formula, space group, case, functional, result
TiZr4O10, I4/mmm, -, MACE-MPA-0 (machine-learned potential), lowest zone-center optical phonon frequency (negative if imaginary) -186.3 cm⁻¹
Ni3Cu3Sn2, Pm, -, MACE-MPA-0 (machine-learned potential), lowest zone-center optical phonon frequency (negative if imaginary) 93.16 cm⁻¹
La2O6PdSi, "P4/mmm, No. 123", -, SevenNet-0 (machine-learned potential), lowest zone-center optical phonon frequency (negative if imaginary) -246.5 cm⁻¹
SnTa2Zn, "Pmmm, No. 47", "(001) biaxial strain, ε = -0.8%", PET-OMAD-S (machine-learned potential), lowest zone-center optical phonon frequency (negative if imaginary) 33.35 cm⁻¹
CuPt-type In0.5Ga0.5As, -, "(0001) biaxial strain, ε∥ = +2%, ε⊥ = 0", MACE-MPA-0 (machine-learned potential), lowest zone-center optical phonon frequency (negative if imaginary) 52.43 cm⁻¹
TiZrCN, P4/mmm, "+3% uniaxial strain along [100], other dimensions held", r2SCAN meta-GGA, lowest zone-center optical phonon frequency (negative if imaginary) 196.2 cm⁻¹
Sc2GaN3, P-3m1, -2.25% biaxial strain in the (0001) plane, DFT (PBE), lowest zone-center optical phonon frequency (negative if imaginary) 117.5 cm⁻¹
Al3As2Sb, I-4m2, -, DFT (PBEsol), lowest zone-center optical phonon frequency (negative if imaginary) 67.35 cm⁻¹
Te2W, -, sheet, DFT (PBEsol), lowest zone-center optical phonon frequency (negative if imaginary) 122.2 cm⁻¹
tetradymite-type Sb2SeTe2, -, uniaxial strain ε = +1.2% along [0001], DFT-LDA, lowest zone-center optical phonon frequency (negative if imaginary) 49.59 cm⁻¹
ordered Sn0.5Si0.5O2, "Cmmm, No. 65", at the lattice parameters of GeSiO4, DFT (PBEsol), lowest zone-center optical phonon frequency (negative if imaginary) -134.2 cm⁻¹; mean electronic dielectric constant ε∞ 3.652
hexagonal-diamond Ge, P63/mmc, +1.2% biaxial strain in the (10-10) plane, PET-OMat-S (machine-learned potential), lowest zone-center optical phonon frequency (negative if imaginary) 50.84 cm⁻¹